Calculated properties

compound, case, functional, remark, result
"InGaZnO4 (amorphous, quench rate = 270 K/ps)", "O atom (bonded to 1 In, 1 Ga and 2 Zn; 3.00 Å from the defect) at an O vacancy (charge 0; the missing O was bonded to 2 In and 1 Zn; nearest metals Zn at 1.7 Å, In at 1.9 Å, In at 2.4 Å, Zn at 2.9 Å and Zn at 3.1 Å)", HSE06 on r2SCAN geometries, "such values missed their lab check; a learned potential made the glass; the sign means little, as η is near 1", ¹⁷O NMR quadrupolar coupling parameter C_Q -2.26 MHz
amorphous indium gallium zinc oxide with an atomic ratio of In:Ga:Zn = 2:2:1, "O atom (bonded to 1 In and 2 Ga at 1.82 to 2.05 Å), defect-free, quenched sample 3", HSE06 on r2SCAN geometries, such values missed their lab check; a learned potential made the glass, ¹⁷O NMR quadrupolar coupling parameter C_Q 5.48 MHz
amorphous indium gallium zinc oxide with an atomic ratio of In:Ga:Zn = 2:1:1, "O atom (bonded to 3 In and 1 Ga; 2.62 Å from the defect) at an O vacancy (charge +2; the missing O was bonded to 4 In; nearest metals In at 2.1 Å, In at 2.2 Å, In at 2.6 Å, In at 2.9 Å and In at 3.5 Å)", HSE06 on r2SCAN geometries, such values missed their lab check; a learned potential made the glass, ¹⁷O NMR quadrupolar coupling parameter C_Q -2.23 MHz
amorphous indium gallium zinc oxide with an atomic ratio of In:Ga:Zn = 2:1:2, "O atom (bonded to 1 In, 1 Ga and 1 Zn; 2.68 Å from the defect) at an O vacancy holding one H (charge +1; as H on metal; the missing O was bonded to 3 In and 1 Zn; nearest metals Zn at 1.8 Å, In at 2.2 Å, In at 2.4 Å, In at 2.6 Å and In at 3.2 Å)", LAK on r2SCAN geometries, such values missed their lab check; a learned potential made the glass, ¹⁷O NMR quadrupolar coupling parameter C_Q 4.62 MHz
amorphous In-Ga-Zn oxide (In:Ga:Zn = 1:1:2), "O atom (bonded to 1 Ga and 2 Zn; 2.75 Å from the defect) at an O vacancy (charge +2; the missing O was bonded to 1 In and 3 Zn; nearest metals In at 2.1 Å, Zn at 2.3 Å, Zn at 2.5 Å, Zn at 2.8 Å and Ga at 3.4 Å)", LAK on r2SCAN geometries, such values missed their lab check; a learned potential made the glass, ¹⁷O NMR quadrupolar coupling parameter C_Q 4.45 MHz
amorphous indium gallium zinc oxide with an atomic ratio of In:Ga:Zn = 3:1:1, "O atom (bonded to 3 In at 2.07 to 2.13 Å), defect-free, quenched sample 1", LAK on r2SCAN geometries, such values missed their lab check; a learned potential made the glass, ¹⁷O NMR quadrupolar coupling parameter C_Q -3.40 MHz
amorphous indium gallium zinc oxide with an atomic ratio of In:Ga:Zn = 2:1:3, "O atom (bonded to 1 Ga and 3 Zn at 1.83 to 2.19 Å), defect-free, quenched sample 1", LAK on r2SCAN geometries, such values missed their lab check; a learned potential made the glass, ¹⁷O NMR quadrupolar coupling parameter C_Q -4.32 MHz
non-crystalline In-Zn oxide of metal composition In:Zn = 1:3, "O atom (bonded to 2 In and 2 Zn; 3.51 Å from the defect) at interstitial H (charge -1; as H on metal; nearest metals Zn at 1.6 Å, Zn at 1.7 Å, In at 2.7 Å, Zn at 2.7 Å and In at 2.8 Å)", r²SCAN, such values missed their lab check; a learned potential made the glass; usually not the lowest form at this charge, ¹⁷O NMR quadrupolar coupling parameter C_Q 3.61 MHz; electric-field-gradient (EFG) asymmetry η 0.57
amorphous indium gallium zinc oxide with an atomic ratio of In:Ga:Zn = 1:4:1, "O atom (bonded to 1 In and 3 Ga; 2.82 Å from the defect) at an O vacancy holding two H (charge 0; as two H on metals; the missing O was bonded to 1 In and 2 Ga; nearest metals Ga at 2.1 Å, Ga at 2.4 Å, In at 2.5 Å, Ga at 2.9 Å and Ga at 3.3 Å)", LAK on r2SCAN geometries, "such values missed their lab check; a learned potential made the glass; the sign means little, as η is near 1", ¹⁷O NMR quadrupolar coupling parameter C_Q 2.44 MHz